Simulation summary

MoWO6 (P4/mmm), +1% biaxial strain in the (001) plane | r2SCAN | cell volume per atom: 13.9 Å3/atom
ordered In0.5Ga0.5S, 2D sheet | PBE+D3(BJ) (remark: without LO-TO splitting) | highest optical phonon frequency at Γ: 330 1/cm
BiMn6CoO12 (P1, no. 1) | PBE+U | cell parameter a: 6.521 Å | b-axis length: 6.522 Å | cell length c: 6.559 Å
ZnSiN2 (R3m, no. 160) | PBE | harmonic mean of the directional hole effective masses: 0.532 m_0 | modulus of rigidity (Hill average): 90.25 GPa | polycrystalline Young's modulus (Hill): 229.6 GPa | C11: 313.4 GPa | C12: 109.9 GPa